Computed values

the gas-phase dissociation RhOI → RhI + O; ωB97M-V//ωB97X-D3(BJ) (remark: not checked against measurements; unsure, as CCSD(T) disagrees); bond dissociation energy at 0 K: 3.42 eV